{"compound": "V₉InSn₂", "space_group": "#131", "system": "(112) facet", "method": "DFT-r2SCAN", "surface energy γ [J m⁻²]": 2.13}
{"compound": "Be₂Sb₂O₇", "space_group": "#2", "method": "DFT-PBEsol", "modulus of rigidity [GPa]": 94, "Young's modulus [GPa]": 235}
{"compound": "CuInSn₂SiN₄", "space_group": "#160", "method": "r2SCAN+rVV10", "E_f [eV/atom]": -0.05}
{"compound": "Hf₄Ni₅Sn₄", "space_group": "#215", "method": "DFT-r2SCAN", "remark": "the magnetic order is undecided", "largest atomic magnetic moment [Bohr magnetons]": 0.13, "magnetic polarization J [T]": 0.01, "abs((N_↑ − N_↓)/(N_↑ + N_↓)) at EF [%]": 46, "energy of the lowest non-ferromagnetic order relative to the ferromagnetic state [meV per magnetic atom]": 2}
{"compound": "MnFeGe₂", "space_group": "#44", "method": "DFT-r2SCAN", "net magnetization [μB/atom]": 0.00}
{"compound": "2H-BaCoO3", "space_group": "P63/mmc", "method": "r2SCAN+U", "remark": "the magnetic order is undecided", "net magnetization [μB/atom]": 0.20}
{"compound": "BaSrIn2Se5", "space_group": "Pca21", "method": "DFT-r2SCAN", "E_f [eV/atom]": -1.48}
{"compound": "AlB₃C₃", "space_group": "#62", "method": "DFT-r2SCAN", "B0 [GPa]": 57}
{"compound": "ZrTcO₄", "space_group": "#113", "method": "DFT-r2SCAN", "E_f [eV/atom]": -2.65}
{"compound": "Th₂HfO₆", "space_group": "#13", "method": "DFT-r2SCAN", "net magnetization [μB/atom]": 0.00}
{"compound": "Ni₂CrO₅", "space_group": "#141", "method": "r2SCAN+U", "modulus of rigidity [GPa]": 62, "Young's modulus [GPa]": 160}
{"compound": "Co4NiRh", "space_group": "P-6", "system": "double counting: fixed, bands: r2scan, kelvin: 600", "method": "r2SCAN+DMFT at 600 K with a fixed double counting", "magnetic-ion character at the poorer band edge in DMFT, set to 0 if gapless or if a wide band determines the gap [%]": 0.00}
{"compound": "Ho4Ga2AlSi2", "space_group": "Amm2", "method": "DFT-r2SCAN", "V/N [Å³ per atom]": 21.3}
{"compound": "NiMnN₂", "space_group": "#122", "method": "DFT-PBEsol", "V/N [Å³ per atom]": 9.5}
{"compound": "SiSe", "space_group": "R-3m", "method": "r2SCAN+rVV10", "E_f [eV/atom]": -0.22}
{"compound": "RaCuNbS₄", "space_group": "#82", "method": "DFT-r2SCAN", "net magnetization [μB/atom]": 0.00}
{"compound": "RuSbTe4", "space_group": "P63/mmc", "method": "r2SCAN+rVV10", "E_f [eV/atom]": -0.01}
{"compound": "InSi2BS6", "space_group": "P1", "method": "a learned potential, on a structure that the potential relaxed and DFT didn't", "MLIP-relaxed volume (no DFT relaxation) [Å³ per atom]": 19.97, "MLIP formation energy (MLIP-relaxed structure, no DFT relaxation) [eV/atom]": -0.667, "energy relative to competing phases from a machine-learning potential, on a geometry optimized with the potential but not with DFT [meV per atom]": 55}
{"compound": "K₂Co₃(P₂O₇)₂·2H₂O", "space_group": "#14", "method": "r2SCAN+U", "net magnetization [μB/atom]": 0.00}
{"compound": "SrCrN2", "space_group": "I-42d", "method": "DFT-r2SCAN", "modulus of rigidity [GPa]": 34, "Young's modulus [GPa]": 93}
{"compound": "orthorhombic TiNiSi", "space_group": "#62", "system": "u: 1.0, j: 0.2, double counting: fixed, bands: r2scan, kelvin: 600", "method": "r2SCAN+DMFT at 600 K with U = 1 eV, J = 0.2 eV and a fixed double counting", "magnetic-ion character at the poorer band edge in DMFT, set to 0 if gapless or if a wide band determines the gap [%]": 0.00}
{"compound": "Al₂BiSb", "space_group": "#166", "method": "r2SCAN+rVV10", "volumetric mass density [g/cm³]": 6.52, "E_hull (compound itself excluded from the hull) [meV per atom]": 231, "cohesive energy per atom [eV/atom]": 3.10, "D(EF) [per eV per atom]": 0.44}
{"compound": "tellurium disulfide", "space_group": "#13", "method": "r2SCAN+D4", "V/N [Å³ per atom]": 28.0}
{"compound": "Zr₃SiO₈", "space_group": "#121", "method": "DFT-r2SCAN", "volumetric mass density [g/cm³]": 5.53, "E_hull (compound itself excluded from the hull) [meV per atom]": 47, "cohesive energy per atom [eV/atom]": 7.24}
{"compound": "Na₆Mn₂GaO₃F₇", "space_group": "#156", "method": "r2SCAN+U", "B0 [GPa]": 66}
{"compound": "Tl₂SrAs₂O₇", "space_group": "#5", "method": "DFT-HSE06", "computed direct gap Eg^dir [eV]": 4.84}
{"compound": "Zr₃CoC", "space_group": "#63", "method": "DFT-r2SCAN", "remark": "the magnetic order is undecided", "net magnetization [μB/atom]": 0.00}
{"compound": "TaCo₃CuAs₄", "space_group": "#6", "method": "r2SCAN+rVV10", "remark": "the magnetic order is undecided", "net magnetization [μB/atom]": 0.10}
{"compound": "CaZn₂O₃", "space_group": "#9", "method": "DFT-r2SCAN", "V/N [Å³ per atom]": 13.1}
{"compound": "Li₂Be₄In₅Al₅Si₈N₂₄", "space_group": "#1", "method": "DFT-HSE06", "computed band gap Eg [eV]": 4.41}
{"compound": "Hg₂CdTe₂S", "space_group": "#36", "system": "(110) facet", "method": "r2SCAN+rVV10", "surface energy γ [J m⁻²]": 0.28}
{"compound": "cubic boracite Mg₃B₇O₁₃Cl", "system": "(331) facet", "method": "DFT-r2SCAN", "surface energy γ [J m⁻²]": 1.28}